{"compound": "F2INaO", "space_group": "Cmc21, No. 36", "method": "DFT-r2SCAN", "remark": "without LO-TO splitting", "highest phonon wavenumber at q = 0 (without LO–TO splitting) [cm^-1]": 715}
{"compound": "Ca3PdO4", "space_group": "Immm", "method": "r2SCAN+rVV10", "volume [A^3/atom]": 13.1}
{"compound": "NaAu2As2 (sodium gold arsenide)", "space_group": "Cmcm, No. 63", "method": "DFT-r2SCAN", "volume [A^3/atom]": 25.1}
{"compound": "InBi", "space_group": "P4/nmm", "system": "compare: structure", "method": "PBE against the same structure", "E_PBE − E_PBE(lower structure in the trial's report) [meV atom⁻¹]": -5}
{"compound": "NaAgTe6 (sodium silver telluride)", "space_group": "Pm-3m, No. 221", "method": "r2SCAN+rVV10", "calculated band gap [eV]": 0.00}
{"compound": "LiO6SbTe", "space_group": "P312, No. 149", "method": "DFT-r2SCAN", "volume [A^3/atom]": 12.2}
{"compound": "N3PTi", "space_group": "Amm2, No. 38", "method": "DFT-r2SCAN", "high-frequency dielectric constant ε∞": 6.73, "wavenumber of the lowest optical phonon at the Γ point [cm^-1]": 78, "highest zone-centre vibrational frequency including the LO shift [cm^-1]": 1174}
{"compound": "Ba4Pb3 intermetallic", "space_group": "I-43d, No. 220", "method": "r2SCAN+rVV10", "volume [A^3/atom]": 42.2}
{"compound": "BeWN2 (beryllium tungsten nitride)", "space_group": "R3m, No. 160", "method": "r2SCAN+rVV10", "density [g/cm^3]": 10.39, "energy of cohesion [eV per atom]": 6.44}
{"compound": "CaMg4Sb2Si", "space_group": "R-3m, No. 166", "method": "DFT-r2SCAN", "magnetic moment [μB per atom]": 0.00}
{"compound": "ordered K2.5Na0.5OCl", "space_group": "Amm2, No. 38", "method": "r2SCAN+rVV10, for one domain at 0 K", "magnitude of the longitudinal piezoelectric coefficient d33 along c [pC/N]": 4.3}
{"compound": "Mg2Ir5B2As", "space_group": "P4/mbm", "method": "a learned potential, Reuss's bound at 300 K, on a structure that the potential relaxed and DFT didn't", "KR (300 K, MLIP) [GPa]": 223.1}
{"compound": "Hg2IBr", "space_group": "I4mm", "method": "rev-vdW-DF2", "calculated band gap [eV]": 1.38}
{"compound": "Fe3Mo2S3 (iron molybdenum sulfide)", "space_group": "Imm2, No. 44", "method": "DFT-r2SCAN", "enthalpy of formation [eV per atom]": 0.01}
{"compound": "H2PRb", "space_group": "P21/m, No. 11", "method": "DFT-HSE06", "enthalpy of formation [eV per atom]": -0.32}
{"compound": "La6TlIn", "space_group": "Fm-3m", "method": "r2SCAN+rVV10", "volume [A^3/atom]": 32.0}
{"compound": "La2SiCl2", "space_group": "R-3m", "method": "r2SCAN+D4", "static dielectric constant ε0": 28.5}
{"compound": "B2Li2O6Si", "space_group": "Fdd2, No. 43", "method": "DFT-HSE06", "calculated band gap [eV]": 8.47}
{"compound": "BaPdP2 (barium palladium phosphide)", "space_group": "Cmcm, No. 63", "method": "r2SCAN+rVV10", "density [g/cm^3]": 5.38, "signed distance to the hull of all other phases (positive above) [meV atom⁻¹]": -22, "energy of cohesion [eV per atom]": 4.43, "density of states at the Fermi level [per eV per atom]": 0.19}
{"compound": "InTiTaO6", "space_group": "P21/c", "method": "DFT-r2SCAN", "density [g/cm^3]": 7.05, "signed distance to the hull of all other phases (positive above) [meV atom⁻¹]": 10, "energy of cohesion [eV per atom]": 6.42}
{"compound": "NbS3 (niobium trisulphide)", "space_group": "Pnma, No. 62", "method": "r2SCAN+rVV10", "magnetic moment [μB per atom]": 0.00}
{"compound": "CsBF4 (cesium fluoroborate)", "space_group": "I41/amd, No. 141", "method": "r2SCAN, of the electrons alone, at long wavelengths", "refr. index": 1.389, "Δn": 0.006, "observed": "CsBF4 (orthorhombic, Pnma): refractive index = 1.35 (at 589.6 nm)"}
{"compound": "Cs2GeF6 (caesium hexafluorogermanate)", "space_group": "Fm-3m, No. 225", "method": "DFT-HSE06", "calculated band gap [eV]": 8.62}
{"compound": "BBaGaO4", "space_group": "P3, No. 143", "method": "DFT-r2SCAN", "density [g/cm^3]": 4.70, "signed distance to the hull of all other phases (positive above) [meV atom⁻¹]": 55, "energy of cohesion [eV per atom]": 5.83}